Calculated properties

rhombohedral Au₃InO₆ (R3̄m); hybrid DFT (HSE06); calculated least direct gap 3.40 eV
orthorhombic HgS (Pnma); hybrid DFT (HSE06); calculated least direct gap 2.99 eV; vs measured: HgS (hexagonal, P3121): band gap = 2.0 eV (300 K)
CdGa3(CN2)N3 (P3m1); hybrid DFT (HSE06); calculated least direct gap 2.35 eV; density 5.48 g/cm³; energy above competing phases 147 meV/atom
triclinic Ta₅Fe₆GeSb₄ (P1); DFT (r2SCAN); calculated least direct gap 0.15 eV